Calculated properties

* TiSnO4 [#149]: PBEsol atomic volume 24.7 Å^3/atom